Calculated properties

one molybdenum atom incorporated in MnP-type RhSi at the silicon lattice site 4.2 Å below the (011) surface terminated by silicon, axes chosen so that b < a < c by BEEF-vdW on rescaled rev-vdW-DF2 geometries (remark: the same calculation in rev-vdW-DF2 missed its lab check on pure metals; a whole plane shifted sideways, so it may depend on the slab's size) → E_f(Mo_Si) with respect to solid Mo and Si 3.40 eV
substitutional Ag at the Co site 0.1 Å below the Co/Si-terminated CoSi(100) surface by r²SCAN+rVV10 on rescaled rev-vdW-DF2 geometries (remark: the same calculation in rev-vdW-DF2 missed its lab check on pure metals; the slab may have a lower magnetic state; the clean slab may be magnetic) → substitution energy of Ag for Co relative to solid Ag and ferromagnetic bulk Co 0.61 eV
Nb in place of one Si atom in the top plane of the Si-terminated C54-TiSi2(111) surface, axes a < b < c, Nb relaxes off the site by r²SCAN+rVV10 on rescaled rev-vdW-DF2 geometries (remark: the same calculation in rev-vdW-DF2 missed its lab check on pure metals; the clean surface is partly reconstructed) → E_f(Nb_Si) with respect to solid Nb and Si 1.46 eV, segregation energy relative to the equivalent site 4.4 Å below the surface (negative if this site is favored) 0.01 eV
Ge in place of one Ir atom 3.5 Å below the Si-terminated IrSi(011) surface, axes b < a < c by BEEF-vdW on rescaled rev-vdW-DF2 geometries (remark: the same calculation in rev-vdW-DF2 missed its lab check on pure metals; a whole plane shifted sideways, so it may depend on the slab's size) → E_f(Ge_Ir) with respect to solid Ge and Ir 2.06 eV
substitutional Cl impurity at a lattice site 4.6 Å beneath the (10-10) surface of Ru by r²SCAN+rVV10 on rescaled rev-vdW-DF2 geometries (remark: the same calculation in rev-vdW-DF2 missed its lab check on pure metals) → energy to replace one ruthenium atom with chlorine, referred to gaseous HCl less half a molecule of H₂ and to solid ruthenium 4.64 eV
W on Ti's site in amorphous Ti38B25N37, mean over sites by DFT (r2SCAN) (remark: not checked against measurements; a learned potential made the glass) → E_sub (vs. bulk W and bulk Ti) 2.60 eV
one Ga atom in Ir(100) (substitutional site, top surface layer) by RPBE on rescaled rev-vdW-DF2 geometries (remark: the same calculation in rev-vdW-DF2 missed its lab check on pure metals; the real surface reconstructs, unlike this one) → ΔE_sub (Ga from GaH₃(g) − 3/2 H₂(g), Ir to Ir(s)) -2.46 eV, segregation energy relative to the equivalent site 3.8 Å below the surface (negative if this site is favored) -1.07 eV
N in place of one Rh atom 4.0 Å below the Rh(110) surface, N relaxes off the site by rev-vdW-DF2 (remark: this method missed its lab check on pure metals) → ΔE_sub (N from NH₃(g) − 3/2 H₂(g), Rh to Rh(s)) 3.43 eV, segregation energy relative to the equivalent site 5.2 Å below the surface (negative if this site is favored) 0.04 eV
Al-terminated θ-CuAl₂(001) with one Cu atom 1.0 Å below the surface replaced by W by BEEF-vdW on rescaled rev-vdW-DF2 geometries (remark: the same calculation in rev-vdW-DF2 missed its lab check on pure metals) → E_f(W_Cu) with respect to solid W and Cu 1.28 eV, segregation energy relative to the equivalent site 3.5 Å below the surface (negative if this site is favored) -0.51 eV
one Ti atom in Pd(100) (substitutional site, top surface layer) by r²SCAN+rVV10 on rescaled rev-vdW-DF2 geometries (remark: the same calculation in rev-vdW-DF2 missed its lab check on pure metals) → E_f(Ti_Pd) with respect to solid Ti and Pd -2.71 eV, segregation energy relative to the equivalent site 3.9 Å below the surface (negative if this site is favored) 0.79 eV
substitutional Hf at the Al site 2.5 Å below the Al/Sc-terminated Al₃Sc(111) surface by r²SCAN+rVV10 on rescaled rev-vdW-DF2 geometries (remark: the same calculation in rev-vdW-DF2 missed its lab check on pure metals) → E_f(Hf_Al) with respect to solid Hf and Al 1.10 eV, segregation energy relative to the equivalent site 4.9 Å below the surface (negative if this site is favored) -0.17 eV
Ti in place of one Ru atom 0.2 Å below the Ru/Si-terminated CsCl-type RuSi(110) surface by r²SCAN+rVV10 on rescaled rev-vdW-DF2 geometries (remark: the same calculation in rev-vdW-DF2 missed its lab check on pure metals) → E_f(Ti_Ru) with respect to solid Ti and Ru -0.07 eV, segregation energy relative to the equivalent site 4.2 Å below the surface (negative if this site is favored) -1.31 eV